Calculated properties

PBE0-D3(BJ)//ωB97X-D3(BJ) predicts that the gas-phase dissociative electron attachment e⁻ + AlMe3(thf) → AlMe3⁻ + THF (thf: tetrahydrofuran) (remark: not checked against measurements) has a minimum energy thermochemically required for the reaction at 0 K of 0.92 eV. ωB97M-V//ωB97X-D3(BJ) gives the gas-phase dissociative electron attachment e⁻ + Ir(hfac)(C2H4) → Ir(C2H4)⁻ + hfac (hfac: hexafluoroacetylacetonato) (remark: not checked against measurements; a ground state's spin is unsure; spin-contaminated) a minimum energy thermochemically required for the reaction at 0 K of 3.43 eV. CCSD(T)//ωB97X-D3(BJ) predicts that gas-phase NH₂⁺ formation via e⁻ + ReO₂(NH₂) → ReO₂ + NH₂⁺ + 2e⁻ (remark: not checked against measurements; some of this molecule's thresholds have a large triples correction) has a minimum energy thermochemically required for the reaction at 0 K of 15.80 eV. PBE0-D3(BJ)//ωB97X-D3(BJ) gives the gas-phase dissociative electron attachment e⁻ + AlMe2(NCO) → AlMe(NCO) + CH3⁻ (remark: not checked against measurements) a minimum energy thermochemically required for the reaction at 0 K of 3.50 eV. PBE0-D3(BJ)//ωB97X-D3(BJ) predicts that the gas-phase dissociative electron attachment e⁻ + Mo(NtBu)(NMe2) → Mo(NMe2) + NtBu⁻ (remark: not checked against measurements) has a minimum energy thermochemically required for the reaction at 0 K of 4.36 eV. ωB97M-V//ωB97X-D3(BJ) gives the gas-phase dissociative ionization e⁻ + YI2(OH) → YI(OH) + I⁺ + 2 e⁻ (remark: not checked against measurements; includes a large, rough spin-orbit shift) a minimum energy thermochemically required for the reaction at 0 K of 14.21 eV. PBE0-D3(BJ)//ωB97X-D3(BJ) predicts that the gas-phase ion-pair formation e⁻ + InCl2(NEt2) → InCl(NEt2)⁺ + Cl⁻ + e⁻ (remark: not checked against measurements) has a minimum energy thermochemically required for the reaction at 0 K of 6.99 eV. r2SCAN-D4//ωB97X-D3(BJ) gives the electron-induced loss of a singly charged oxygen cation from gas-phase SeO₂(OH) leaving neutral SeO(OH) and 2 free electrons (remark: not checked against measurements) a minimum energy thermochemically required for the reaction at 0 K of 16.47 eV. B2GP-PLYP-D3(BJ)//ωB97X-D3(BJ) gives gas-phase CF₃⁺ formation via e⁻ + Ta(CF₃)F₄ → TaF₄ + CF₃⁺ + 2e⁻ (remark: not checked against measurements) a minimum energy thermochemically required for the reaction at 0 K of 11.77 eV. CCSD(T)//ωB97X-D3(BJ) gives gas-phase OH⁺ formation via e⁻ + InF(OH) → InF + OH⁺ + 2e⁻ (remark: not checked against measurements) a minimum energy thermochemically required for the reaction at 0 K of 14.39 eV. CCSD(T)//ωB97X-D3(BJ) predicts that the electron-induced loss of a singly charged oxygen cation from gas-phase TiOBr₂ leaving neutral TiBr₂ and 2 free electrons (remark: not checked against measurements; a large triples correction) has a minimum energy thermochemically required for the reaction at 0 K of 20.32 eV. CCSD(T)//ωB97X-D3(BJ) predicts that e + PH → P+ + H- + e (ion-pair production, gas phase) (remark: not checked against measurements) has a minimum energy thermochemically required for the reaction at 0 K of 12.75 eV.